First-principles data

Pb2CoNpO8 in Cmmm by HSE06 => computed VBM–CBM gap 1.9 eV